Computed values

[HSE06 on r2SCAN geometries] amorphous InGaZnO4 with a low mass density of 4.75 g cm⁻³, O atom (of a hydroxyl; neighbours In at 2.12 Å (which has 5 O), In at 2.40 Å (5 O); H at 0.979 Å; 0.98 Å from the defect) at interstitial H (charge +1; as a hydroxyl; nearest metals In at 2.6 Å, In at 2.6 Å, In at 3.0 Å, Ga at 3.0 Å and Zn at 3.3 Å) (remark: such values missed their lab check; a learned potential made the glass; the sign means little, as η is near 1): quadrupole coupling C_Q of ¹⁷O = 5.84 MHz, field-gradient asymmetry η = 0.96
[optB88-vdW//r2SCAN+rVV10] methylated amorphous SiO2 (a model of SiOCH), with 2.8 Si-CH3 and 1.4 OH per nm², tricarbonyl(1,3-cyclohexadiene)ruthenium adsorbed, 1.45 nm² cell (remark: not checked against measurements; one patch of a glass that a learned potential made; the slab may have a lower form): molecular adsorption energy (negative if bound) = -0.85 eV